Computed values

Calculations on an extra H atom at the dangling bond of a Si atom bound to three C atoms in the vicinity of the SiO2/4H-SiC(1-100) interface (0.3 Å into the 4H-SiC from interface 1) with HSE06 (remark: one site in one model; a lower structure may be missing; this method missed its lab check) yield a binding energy (positive if bound) relative to interstitial H 2.9 Å into the 4H-SiC (Fermi level at the VBM of 4H-SiC) of 0.43 eV, a binding energy (positive if bound) relative to interstitial H 2.9 Å into the 4H-SiC (Fermi level at mid-gap of 4H-SiC) of 3.56 eV and a binding energy (positive if bound) relative to interstitial H 2.9 Å into the 4H-SiC (Fermi level at the CBM of 4H-SiC) of 2.48 eV.